Computed values

Crystal, Space group, System, Functional, Volumetric strain [%]
ordered Hf0.5Zr0.5O2, "P-4m2, No. 115", under an applied pressure of 2.5 GPa, r²SCAN, -1.250
ordered Ga0.5Al0.5N, "P3m1, No. 156", under an applied pressure of 9 GPa, GGA-PBEsol, -4.126